[DFT-r2SCAN] interstitial H in amorphous InGaZnO4, charge -1, with H bonded to In at 1.86 Å, In at 2.19 Å, and 2.47 Å from the nearest O (remark: a learned potential made the glass; this method's wavenumbers just missed their lab check): frequency of the highest harmonic H mode = 1384 cm⁻¹, H Bader charge = -0.46 e
[B2GP-PLYP-D3(BJ)//ωB97X-D3(BJ)] the gas-phase dissociation Hf(MeCp)Me(OMe) → HfMe(OMe) + MeCp (remark: not checked against measurements): bond dissociation energy at 0 K = 4.52 eV
[transition-state theory on r²SCAN+rVV10] Si(001)-(2×1):H surface, apart from the reacting sites, reaction SiH3CH3(g) → SiH2CH3* + H* (dissociative adsorption) at the two atoms of one dimer (bare Ge and bare Ge), surface cell area 2.36 nm² (remark: this method missed its lab check on barriers): log10 k_ads→TS (k in s⁻¹) at 800 °C = 9.8, log10 k_ads→TS (k in s⁻¹) at 1000 °C = 10.2
[DFT-HSE06] amorphous Ga-Zn-O with Ga:Zn = 1:1, O vacancy (charge +1; the missing O was bonded to 1 Ga and 3 Zn; nearest metals Zn at 1.9 Å, Zn at 1.9 Å, Ga at 2.0 Å, Zn at 2.1 Å and Zn at 3.7 Å) (remark: not checked against measurements; a learned potential made the glass): energy with respect to the mean of the two adjacent charge states (positive means this state is never stable) = 0.19 eV
[DFT-PBEsol] monoclinic gallium oxide, N in an interstitial position (N_i), in the lowest-energy configuration along its migration path (remark: a rival form or path lies close; not checked against measurements): relaxation volume at charge +3, Fermi level at the top of the valence band = 9.5 Å^3, relaxation volume ΔV_rel of the +3 charge state, Fermi energy at the conduction band edge = 31.5 Å^3
[HSE06-D3(BJ)//r²SCAN+rVV10] mono-H-terminated Si(100)-(2×1) (one H bonded to each dimer atom), etch step (*Si)2SiF2 + HF(g) + H2O(g) → (*Si)SiF3 + *SiH + H2O(g) (HF breaking the Si-Si back bond, with H2O as the proton's relay; once the site has reacted with 1 HF), surface unit cell of 1.18 nm² (remark: not checked against measurements): co-adsorption energy of both molecules before reaction (negative if bound) = -0.73 eV, E_rxn, isolated reactants to isolated products = -1.06 eV, reaction energy with products still adsorbed, relative to the separated reactants = -1.15 eV, E_des(product) = 0.09 eV
[RPBE//rev-vdW-DF2] OH adlayer on the Si-terminated CoSi2(111) surface, 1.12 nm² surface supercell (remark: not checked against measurements; the surface itself rearranges; may be far too high, as forms that rebuild the surface were set aside): average formation energy per adsorbed species at 17.9 per square nanometre, relative to H2O and H2 in the gas phase = -0.25 eV
[HSE06 on r²SCAN geometries] As-doped Si3Ge (P-4m2, 6.25% of Ge sites substituted, 7.5×10²⁰ cm⁻³), chemically ordered alloy, periodic neutral impurities, r2SCAN lattice of the undoped host, spin-orbit coupling neglected (remark: this method missed its lab check): theoretical doping-induced band gap change between the host-like band edges = -0.091 eV
[PBE0-D3(BJ) on r²SCAN+rVV10 geometries] amorphous Si2N2O, one N2 molecule, at one cell's bottleneck, in a ring of 8 Si, 6 N and 2 O atoms, centred 1.54 Å from the nearest atom of the undisturbed glass, closest contact N to O 2.27 Å (remark: not checked against measurements; a learned potential made the glass; for the intact gas, which may also react with the glass): E_TS − E_gas for permeation (TS: highest point of the easiest path through the glass, gas: free-gas reference state) = 4.44 eV, diffusion energy barrier ΔE_diff (top of the easiest pathway through the glass, with the lowest-energy site as zero) = 3.86 eV
[PBE0-D3(BJ)//ωB97X-D3(BJ)] gas-phase ligand-exchange reaction Rh(CH2CHCH2)3 + BCl3 → Rh(CH2CHCH2)2Cl + BCl2CH2CHCH2 (remark: not checked against measurements): TS enthalpy at 298 K relative to separated reactants (singlet pathway, step 1 of 2) = -15.5 kJ/mol
[r²SCAN+rVV10 on rev-vdW-DF2 geometries] bare Cu2O(111), ordered monolayer of the phosphonic acid C4H11O3P (R-PO(OH)2 → RPO3H* + H*, R = butyl, H* on a surface anion), 3.23 molecules per nm², 1 per cell (remark: this kind of calculation missed its lab check; such changes were mostly too negative; a non-stoichiometric surface may be more stable; includes a rearrangement of the surface): vacuum level shift ΔE_vac on coating, excluding band bending = -0.89 eV
[DFT-HSE06] tetragonal (P42/nmc) phase of ZrO2 doped with Sm on 12.5% of cation sites, with 3.12% of the O sites vacant for charge compensation, 0 GPa, Zr28Sm4O62 quasirandom supercell, single configuration (remark: the same calculation in r2SCAN+rVV10 missed its lab check; the tetragonal cell is distorted, and is tetragonal only on average; the cell is held, and may deform if free): orientationally averaged static dielectric constant, clamped cell = 51.3, lowest principal low-frequency permittivity at constant strain, electronic plus ionic = 30.2, intermediate principal low-frequency dielectric constant at constant strain, ionic plus electronic = 33.7, highest principal static relative permittivity at constant strain = 90.1
[DFT-r2SCAN] Si_Ta in a-TaC, site average (remark: a learned potential made the glass): net Bader charge of Si = 1.52 e, Si Bader volume = 10.2 Å^3, Si magnetic moment = 0.0 μ_B, separation of the silicon atom from its closest neighbor = 1.86 angstrom
[r²SCAN+rVV10] freestanding Hf0.5Zr0.5O2 membrane with (110) faces and 8 cation layers, derived from the monoclinic P21/c polymorph, alternating Hf and Zr planes, -1.5% biaxial strain, clean surfaces (remark: not checked against measurements): ⟨d_M–O⟩ for μ_2-O at the higher-E_vac surface = 1.98 angstrom, mean Bader charge on O atoms coordinated to 2 cations on the higher-vacuum-level face = -1.25 e, ⟨d_M–O⟩ for μ_3-O at the higher-E_vac surface = 2.09 angstrom, mean Bader charge on O atoms coordinated to 3 cations on the higher-vacuum-level face = -1.31 e
[transition-state theory on optB88-vdW//r²SCAN+rVV10] a-Si3N4 with 4.3 NH2/nm² and 4.3 NH/nm², Mo(CO)6 adsorbed on a full inhibitor layer of HCOOH (bound by HCOOH + NH2* → CHO2* + NH3; 4.3 per nm²), less one molecule per cell,, 1.16 nm² surface unit cell (remark: not checked against measurements; one patch of a glass that a learned potential made; the slab has a lower form; with estimated vibrations): Arrhenius desorption activation energy of the intact molecule at 250 °C = 0.66 eV, decadic logarithm of the molecular desorption rate constant in s⁻¹ at 150 °C = 8.6, decadic logarithm of the molecular desorption rate constant in s⁻¹ at 250 °C = 10.1, decadic logarithm of the molecular desorption rate constant in s⁻¹ at 350 °C = 11.1
[rev-vdW-DF2] SiBr3CH3(ads) → SiBr2CH3(ads) + Br(ads) on the W(110) surface (remark: this method missed its lab check): activation energy from the adsorbed reactant = 0.06 eV, transition-state energy referenced to the vapor-phase reactant = -0.88 eV
[optB88-vdW//rev-vdW-DF2] CHCHCCHCHCHC on Rh(111) (remark: the same calculation in rev-vdW-DF2 missed its lab check): formation energy with CH4(g) and H2(g) as reference states = 6.38 eV
[PBEsol ΔSCF on r²SCAN+rVV10 geometries] bare Cu(111), I atom (bonded to 3 Cu of the surface) of reacted SiH2I2 (split into H2ISi (on Cu) and I (on Cu)), coverage 1.14 per nm² (remark: not checked against measurements; other products may be lower): I 3d5/2 XPS chemical shift referenced to I bonded to Si in the free SiH2I2 molecule after addition of the adsorbate-free surface's work function = -2.28 eV
[transition-state theory on HSE06-D3(BJ)//r²SCAN+rVV10] a-SiO2 slab with 4.1 surface OH per nm², reaction O-H* + Hf(NMe2)4 → O-Hf(NMe2)3* + HNMe2 (Hf(NMe2)4 = tetrakis(dimethylamido)hafnium) at a full inhibitor layer of 1,2,4-triazole (bound by triazole + OH* → C2H2N3* + H2O; 3.4 per nm²), 1.45 nm² supercell, gas pressure 10 Pa (remark: not checked against measurements; a higher saddle may lie on the way; an unconfirmed saddle; one patch of a glass that a learned potential made; the slab has a lower form; with estimated vibrations): lg(k/s⁻¹) for the reaction starting from the adsorbed state, 250 °C = 2.8
[r²SCAN + Boltzmann transport with a constant mean free path] TiPtSi in Pnma, no. 62, geometry optimized at the r²SCAN level, axis convention b < a < c (remark: this method missed its lab check): apparent carrier concentration from the magnitude of the mean Hall coefficient at 295 K = 0.131 ×10²² cm⁻³, Hall mobility per nm of mean free path at 295 K = 4.95 cm² V⁻¹ s⁻¹
[r²SCAN ΔSCF] amorphous SiO2 between Ru(0001) electrodes with 1.1 more O per nm², Si atom (bonded to 4 O at 1.63 to 1.64 Å; 5.4 Å into the amorphous SiO2 from the electrode's outer plane) in a stack (remark: atoms' shifts narrowly missed their lab check; one small model of the interface; the oxide's binding energies are probably too high): Si 2p binding energy relative to the Fermi level, calibrated to one measured line = 103.94 eV
[one-shot HSE06 on r²SCAN+rVV10 orbitals and geometries] free-standing (110)-oriented anatase TiO2 film (I41/amd, 12 cation layers thick), 25 Å² surface cell, 1 H2O added to each of the top and bottom faces (remark: not checked against measurements; sensitive to the arrangement of H; one-shot gaps come out too wide in this compound; the k-mesh can miss a band edge): depth of the bulk conduction band minimum below the mean vacuum level of the two faces = 4.50 eV
[DFT-r2SCAN] Mg at the (10-12)[1-210] symmetric tilt grain boundary in hcp Ru, substituting on the most open Ru site, one solute atom per 0.69 nm² (remark: this method missed its lab check): solute binding energy relative to a substitutional site in bulk Ru, negative if bound = -0.59 eV
[transition-state theory on optB88-vdW//r²SCAN+rVV10] a-HfO2 slab with 6.7 surface OH per nm², reaction [C6H13S]* + HfCp(NMe2)3 → NMe2* + [C6H13S]Hf(C5H5)(NMe2)2 (HfCp(NMe2)3 = (cyclopentadienyl)tris(dimethylamido)hafnium) at a full inhibitor layer of hexanethiol (bound by HexSH + OH* → C6H13S* + H2O; 4.2 per nm²), less one molecule per cell,, 1.19 nm² supercell, gas pressure 10 Pa (remark: not checked against measurements; from a constrained structure, not a true saddle; one patch of a glass that a learned potential made; with estimated vibrations): base-10 logarithm of the per-site net rate in s⁻¹ at 150 °C, assuming no competing reactions = -13.8, base-10 logarithm of the per-site net rate in s⁻¹ at 250 °C, assuming no competing reactions = -12.5, base-10 logarithm of the per-site net rate in s⁻¹ at 350 °C, assuming no competing reactions = -11.6
[CCSD(T)//PBE0-D3(BJ)] gas-phase reaction SnI → Sn + I (remark: spin-orbit coupling is treated only roughly): enthalpy of bond dissociation at 298 K = 246.7 kJ/mol
[r²SCAN + dilute-defect thermodynamics] dinickel silicide (Ni2Si) in Pnma, no. 62, Ni-rich by 0.2 at.% (remark: this method missed its lab check on diffusion in compounds; a lower path may exist): effective activation energy for Si vacancy-mediated diffusion along the a axis at 300 °C (formation + migration) = 2.60 eV, Arrhenius activation energy of D_a for the Ni antisite-vacancy pair at 300 °C, including defect formation and migration = 2.71 eV, effective diffusion activation energy parallel to a at 300 °C, divacancy mechanism, including formation and migration terms = 2.54 eV
[binary-encounter-Bethe (BEB) theory on Hartree-Fock orbitals with an ωB97M-V threshold] gaseous MnMe2, name: dimethylmanganese (remark: not checked against measurements; its ionization threshold is unsure; Hartree-Fock's electronic state may differ from DFT's): total EI cross section (10 eV) = 0.143 Å², total EI cross section (12 eV) = 0.621 Å², total EI cross section (15 eV) = 1.70 Å², total EI cross section (20 eV) = 4.00 Å², total EI cross section (30 eV) = 7.04 Å², total EI cross section (50 eV) = 9.38 Å²
[RPBE-D3//r²SCAN+rVV10] Cu(acac)2 on a hydroxylated α-Al2O3(0001) slab with 15.3 nm⁻² bridging OH, molecular adsorption, coverage 0.73 nm⁻² (remark: not checked against measurements): adsorption energy E_ads (negative = exothermic) = -1.93 eV
[r²SCAN ΔSCF on r²SCAN+rVV10 geometries] bare Ir(111), surface Ir atom (bonded to 9 Ir, and to O of the adsorbate; 0.1 Å above the adsorbate-free surface's top heavy atom; one of 3 alike) beside reacted N2O (split into N2 (on Ir) and O (on Ir)), coverage 0.98 per nm² (remark: other products may be lower): Ir 4f7/2 binding energy (referenced to the Fermi level, calibrated to one measured line) = 60.57 eV, ΔBE(Ir 4f7/2) vs. the substrate peak = -0.24 eV, Ir 4f7/2 XPS shift due to initial-state effects, measured from the substrate's own peak = -0.26 eV, core-hole screening contribution to the Ir 4f7/2 BE shift relative to the substrate signal = 0.02 eV
[HSE06 on r²SCAN+rVV10 geometries] P21/c monoclinic phase of Hf0.5Zr0.5O2 with Gd dopants at 6.25% of cation sites and charge-neutralizing O vacancies at 1.56% of sites, epitaxially strained to the (001) plane of the polar phase at -3% biaxial strain, in its own lowest-energy orientation, single Hf15Zr15Gd2O63 SQS (remark: not checked against measurements; 4f levels left out): highest occupied energy level vs. that of the ferroelectric Pca2_1 film, aligned on the anions = -0.09 eV, ΔE_CBM vs polar Pca21 film (anion alignment) = 0.29 eV
[CCSD(T)//ωB97X-D3(BJ)] gas-phase dissociative electron attachment e⁻ + AlCl(NHMe) → AlCl + NHMe⁻ (remark: not checked against measurements): thermodynamic threshold (T = 0 K) = 1.74 eV
[r²SCAN + Boltzmann transport with a constant mean free path] LiZnGe in P-6m2, no. 187, r2SCAN-relaxed structure (remark: this method missed its lab check; so anisotropic that a polycrystal's value can lie far from the mean): apparent carrier concentration from the magnitude of the mean Hall coefficient at 295 K = 0.718 ×10²² cm⁻³, Hall mobility per nm of mean free path at 295 K = 3.43 cm² V⁻¹ s⁻¹